DFT results

Q: What does r²SCAN+rVV10 with HSE06 band edges give for Nd substituting for Mg in wurtzite magnesium telluride (remark: further charges may be stable)?
A: The ZPL energy for hole capture by the 0 charge state is 2.44 eV, the reorganization energy for hole capture by the q = 0 defect is 0.22 eV, the ⟨ħω⟩ (h⁺ capture, initial q = 0) is 28 meV, the lower-bound estimate of the Huang–Rhys parameter S for hole trapping in charge state 0 is 7.7, the classical NMP hole-capture barrier (initial charge state 0) is 5.74 eV and the luminescence peak if a centre of charge 0 captures a hole radiatively is 2.22 eV.

Task: estimate the r²SCAN with HSE06 band edges result for C substituting for O in strontium tungsten oxide Sr$_3$W$_2$O$_9$ [C2/c] (8f site at (0.24, 0.43, 0.26)).
Answer: ZPL energy for hole capture by the +1 charge state 2.73 eV, reorganization energy for hole capture by the q = +1 defect 1.27 eV, ⟨ħω⟩ (h⁺ capture, initial q = +1) 68 meV, lower-bound estimate of the Huang–Rhys parameter S for hole trapping in charge state +1 18.7, classical NMP hole-capture barrier (initial charge state +1) 0.42 eV and luminescence peak if a centre of charge +1 captures a hole radiatively 1.45 eV

Q: What does r²SCAN+rVV10 with HSE06 band edges give for As substituting for S in niobium sulfide NbS$_4$ [C2/c] (8f site at (0.25, 0.44, 0.56))?
A: The ZPL position for electron capture by a center of charge 0 is 0.87 eV, the Franck–Condon shift for electron capture at charge 0 is 0.12 eV, the mean phonon energy of the q → q − 1 electron-capture transition with q = 0 is 28 meV, the lower-bound estimate of the Huang–Rhys parameter S for electron trapping in charge state 0 is 4.3, the classical CC-diagram barrier to nonradiative electron trapping by a defect of charge 0 is 1.17 eV and the emission maximum assuming radiative electron capture by a center of charge 0 is 0.75 eV.

Task: estimate the r²SCAN with HSE06 band edges result for Sb substituting for Ge in Ge(SeO$_3$)$_2$ [P2$_1$/c].
Answer: ZPL energy for hole capture by the -1 charge state 3.63 eV, reorganization energy for hole capture by the q = -1 defect 1.51 eV, ⟨ħω⟩ (h⁺ capture, initial q = -1) 48 meV, classical NMP hole-capture barrier (initial charge state -1) 0.74 eV, luminescence peak if a centre of charge -1 captures a hole radiatively 2.12 eV and PL FWHM (300 K, hole capture, initial charge -1) 0.74 eV